Calculated properties

rev-vdW-DF2 gives the reaction N2O* → N2* + O* on Ir(111) precovered with 2.9 CH2CHCH2 per nm² (1.03 nm² cell) (remark: not checked against measurements) an energy of reaction with all species adsorbed separately of -1.91 eV.
r2SCAN predicts that a C–Lu defect pair (C(O)–Lu(Hf)) in monoclinic hafnium oxide (charge +3, on the O site with 3 Hf at 2.04 to 2.14 Å) (remark: such values missed their lab check) has an O 1s binding energy shift relative to defect-free bulk in the initial-state approximation (single atom 3.1 Å from the defect centre) of 3.26 eV, an O 1s binding energy shift relative to defect-free bulk in the initial-state approximation (single atom 3.2 Å from the defect centre) of 3.16 eV, an O 1s binding energy shift relative to defect-free bulk in the initial-state approximation (single atom 3.9 Å from the defect centre) of 0.25 eV, an O 1s binding energy shift relative to defect-free bulk in the initial-state approximation (single atom 4.0 Å from the defect centre) of 0.50 eV, an O 1s binding energy shift relative to defect-free bulk in the initial-state approximation (single atom 4.2 Å from the defect centre) of 0.81 eV and an O 1s binding energy shift relative to defect-free bulk in the initial-state approximation (single atom 5.7 Å from the defect centre) of 0.79 eV.
HSE06 on r²SCAN geometries predicts that an O atom (bonded to 3 In and 1 Zn; 2.60 Å from the defect) at an O vacancy with one H 4.0 Å away (charge +1; as H on metal; the missing O was bonded to 1 In and 2 Zn; the metals nearest to the vacant site are Zn at 1.8 Å, In at 2.2 Å, Zn at 2.3 Å, In at 2.8 Å and Ga at 3.1 Å) in a-InGaZnO4 (cooling rate 270 K/ps) (remark: such values missed their lab check; a learned potential made the glass; includes a lasting rearrangement of the glass) has a nuclear quadrupole coupling constant C_Q of ¹⁷O of 1.93 MHz.
r2SCAN gives W migration by the vacancy mechanism in RhSi (space group Pnma) (on Rh's site, paired with a vacancy of Rh, axes b < a < c, rich limits set by the pure elements or spontaneous vacancies, ignoring other compounds) (remark: this method missed its lab check; an upper bound; diffusion in real samples may be far faster) a diffusion activation energy at the equilibrium vacancy concentration under Rh-rich conditions of 5.56 eV and a diffusion activation energy at the equilibrium vacancy concentration under Si-rich conditions of 3.87 eV.
DD-r²SCAN predicts that a Ti atom occupying an Al lattice site in wurtzite aluminum nitride (space group P6_3mc, hexagonal) (net spin 0 μB at charge +1 and 1 μB at charge 0) has a mass-weighted structural difference ΔQ = (Σ m_i ΔR_i²)^½ between charge states +1 and 0 of 1.04 amu^½ Å and a largest atomic displacement between the +1 and 0 charge states of 0.10 Å.
r2SCAN gives In at the coincidence interface of Ru(0001) with Al-terminated α-Al2O3(0001) (most stable site, one solute atom per 0.76 nm², matched at 3:1 surface cells, rotated by 30°, Al2O3 strained by -1.6% and -1.6%) (remark: an idealized interface, with no sites tried inside the Al2O3; a lower structure may exist; a lower, rearranged form isn't counted) a smallest In-Ru spacing around the In solute of 2.70 Å, a Bader charge of solute In of 0.66 e and a V_Voronoi of the In solute of 14.6 Å^3.
rev-vdW-DF2 predicts that the band of the Hf-O stretch of OH bonded to Hf (mixed with the motion of the slab's own bonds; the highest in wavenumber of 3 such; one mode per cell) at the reacting site before the step Hf-O-H* + SiH(NMe2)3 → Hf-O-SiH(NMe2)2* + HNMe2 (earlier: HfCl4 binds at O-H and loses Cl as HCl, then H2O replaces the grafted group's Cl with OH, releasing HCl (three times)) on hydroxylated (101) face of α-cristobalite SiO2 with 4.9 OH nm⁻² present as single silanols (1.6 nm² cell) (remark: such values missed their lab check in r2SCAN+rVV10; less sure, as it couples to atoms that were held) has a harm. freq. of 685 1/cm.
LC-ωPBE-D3(BJ)/SMD//B3LYP-D4 predicts that the aqueous cleavage of the Zr-O bond of Zr(OH)3-OZr(OH)3 (a cluster model of ZrO2) by H3PO4 (4 further explicit waters, etchant at 1 mol/L, a path on which the metal first binds the new group) (remark: this method missed its lab check; the change with temperature is unreliable; a lower path may exist; the metal has fewer neighbors than in many solids, so may react far more easily than its film; the metal may hold too few waters; ωB97M-V's barriers on metals are below measured ones; forms with a further bridge, which can be much lower, were left out) has a log₁₀(k_TST/s⁻¹) per bond (80 °C, [etchant] = 1 M) of 3.8 and a log₁₀(k_TST/s⁻¹) per bond (160 °C, [etchant] = 1 M) of 5.4.
r²SCAN+rVV10 predicts that monoclinic (P21/c) ZrO2 with Ga on 12.5% of the cation sites and compensating vacancies on 3.12% of the O sites (clamped to the polar phase's (001) plane at -2% biaxial strain, in its own lowest orientation, one quasi-random Zr28Ga4O62 cell) has a mean Bader net atomic charge on oxygen of -1.33 e.
HSE06-D3(BJ)//r²SCAN+rVV10 gives the reaction Ba(C2H5)* + F* → Ba vacancy + BaF(C2H5)(g) at a top Ba atom (originally bonded to 7 F) on BaF2(111) slab (1.48 nm² cell) (remark: not checked against measurements) an E_des(etch product) of 5.60 eV.
r2SCAN predicts that an added B atom in a-Ru50Ti50 (relaxed from the largest voids, mean over sites) (remark: a learned potential made the glass) has a Bader effective charge of B at the easiest hop's saddle, positive for electron loss of -0.72 e, an atomic volume of B from Bader analysis, saddle point of the easiest hop of 10.4 Å^3, an atomic magnetic moment of B at the saddle of the minimum-barrier hop of 0 μB and a d_min(B–X), X = any atom, at the lowest-energy-barrier saddle point of 2.02 Å.
r²SCAN+rVV10 gives the band of the symmetric Si-C stretch of CH3 bonded to Si (mixed with the Si-C stretch of CH3 bonded to Mg and Si; one mode per cell) at the reacting site after the step SiMe3(NMe2) → SiMe3* + NMe2* on bare MgO(100) (1.4 nm² cell) (remark: such values missed their lab check in r2SCAN+rVV10; the product may have lower forms) a harm. freq. of 639 1/cm.